Calculated properties

formula & symmetry & case & observed & theory & remark & result \\
\hline
Na$_{2}$Te (311) surface & Fm$\bar{3}$m, no. 225 & thickness t = 8.7 Å & - & PET-OMat-S (machine-learned potential) & - & E$_{surf}$ 0.42 J/m2 \\
MoNbS$_{2}$Se$_{2}$ & P$\bar{6}$m2, no. 187 & - & - & GFN1-xTB (tight binding) & - & near-Fermi-level density of states (DOS, window half-width ≈ 0.4 eV) 0.535 states/eV per atom \\
HfMoN$_{2}$ (11$\bar{2}$0) surface & P$\bar{6}$m2, no. 187 & thickness t = 6.0 Å & - & PBEsol & - & electron work function 3.98 eV \\
Ni3Sn-type MoRh$_{3}$ (0001) surface & - & thickness t = 4.4 Å & - & PBE & - & electron work function 5.03 eV \\
rhombohedral BN & - & sheet, 3-layer slab & BN (cubic, F-43m): electron affinity = -0.3 eV & rev-vdW-DF2 & doubtful & electron affinity χ 1.54 eV \\
Cu2GaAlO4 & P-3m1 & neutral Cu vacancy, 32-atom cell & - & PBE & - & highest spin magnetic moment among all atomic sites 0.141 μB \\
O$_{2}$Si & - & (100) film, around 8 Å in thickness & - & PBEsol & - & ionisation energy 8.01 eV \\
GeSiTi$_{2}$ & P2$_{1}$/m, no. 11 & Zr$_{Ti}$ defect (site 1 of 4), 1 in every 16 substituted & - & r2SCAN & - & near-Fermi-level density of states (DOS, window half-width ≈ 0.4 eV) 0.414 states/eV per atom \\